DFT results

Compound & Space group & System & Theory & Remark & Result & measured \\
\hline
Pt2Mo-type VNi$_2$ & Immm, orthorhombic & uniaxially strained by -2% along [100] & GGA-PBEsol & without LO-TO splitting & highest zone-center phonon frequency 284 cm-1 & - \\
cubic ZrO2 & Fm-3m & - & HSE06@PBE & - & computed band gap 5.32 eV & band gap = 5.8 eV (cubic fluorite, indirect) \\
Sc$_2$Ga$_2$As$_3$N & I4/mmm, tetragonal & cell parameters taken from Sc$_2$In$_2$As$_3$N & r²SCAN & - & density of states within about 0.2 eV of the Fermi level 0.182 states/eV per atom & - \\
ReNiPt$_4$Ga$_2$ intermetallic & R$\bar{3}$m, rhombohedral & - & GGA-PBEsol & - & density 16.84 g/cm³; mean distance to the nearest neighbour 2.559 Å; lattice constant a 4.271 Å; lattice constant c 21.81 Å; mean distance from the Ni site to its 8 nearest neighbours 2.583 Å & - \\
calcium vanadium arsenide CaV$_2$As$_2$ & P$\bar{3}$m1, trigonal & (0001) biaxial strain, ε = +0.75% & GGA-PBE & - & lattice constant a 3.974 Å; lattice constant c 7.273 Å; density 4.872 g/cm³; mean distance to the nearest neighbour 2.587 Å; shortest distance from Ca to its first shell of neighbours 2.974 Å; longest distance from Ca to its first shell of neighbours 2.974 Å & - \\
rock-salt LiCl & Fm-3m & -2% biaxial strain in the (001) plane & r2SCAN+D3(BJ) & - & energy relative to the unstrained cell 4.028 meV/atom; mean in-plane stress, positive in tension -2.048 GPa & - \\
CsTlAs2F12 & P-1 & - & GGA-PBE & - & lattice constant a 5.259 Å; lattice constant b 5.266 Å; lattice constant c 10.54 Å; density 4.170 g/cm³; mean distance to the nearest neighbour 1.947 Å; shortest distance from Tl to its first shell of neighbours 3.109 Å & - \\
K3Ca3CoSb4 & P63mc & - & GGA-PBE & - & net magnetic moment 0.00 μB/atom & - \\
zinc-blende ZnS & F-43m & - & HSE06 & - & computed band gap 3.24 eV & band gap = 3.54 eV (zincblende, 300 K, direct) \\
Ag2CO3 & C2/m & on the lattice of Na2CO3 & mBJ & - & mean electron effective mass 0.55 m_e & - \\
3R-ScCuO$_2$ & - & uniaxially strained by +1.2% along [0001] & GGA-PBEsol & - & mean transverse strain -0.436 % & - \\
lead bismuth selenide PbBi$_2$Se$_4$ & - & two-dimensional crystal & r²SCAN & - & mean in-plane Young's modulus of the sheet 86.03 N/m & - \\
Pb6CdSe7 & R-3m & - & MACE-MPA-0 (machine-learned potential) & - & formation energy -0.56 eV/atom & - \\
Hf2Zr4CB5 & P3m1 & - & SevenNet-0 (machine-learned potential) & - & shear modulus (Hill average) 89.35 GPa; Young's modulus (Hill average) 226.8 GPa; elastic constant C11 277.8 GPa; elastic constant C12 88.10 GPa; elastic constant C13 125.8 GPa; elastic constant C33 240.3 GPa & - \\
YGa$_2$ intermetallic & P6/mmm, hexagonal & - & GGA-PBE & - & elastic constant C13 42.93 GPa; elastic constant C33 82.51 GPa; elastic constant C44 53.72 GPa; Poisson's ratio (Hill average) 0.218; longitudinal speed of sound in a polycrystal 4.836 km/s; transverse speed of sound in a polycrystal 2.905 km/s & - \\
Ba2Mn2As2O & P63/mmc & - & r²SCAN & not the ground state & computed band gap 0.00 eV & - \\